Crystal  Space group  System  Theory  He nearest-neighbour distance at the dislocation core (q = 0) [angstrom]  net atomic charge of He at the dislocation core from Löwdin population analysis, charge state 0 [e]  Distance of the lowest-energy site from the dislocation core centre, charge state 0 [angstrom]  Percentage excess in Voronoi volume, in the pristine core, at its preferred site in charge state 0 [%]
C  Fd-3m, #227  helium interstitial at the 30° Shockley partial, Burgers vector 1/6⟨112⟩, line along ⟨110⟩, glide plane (111), core structure: glide set, with its core atoms paired along the line, one defect per 10.1 Å of line  r2SCAN  1.75  0.08  0.1  7.0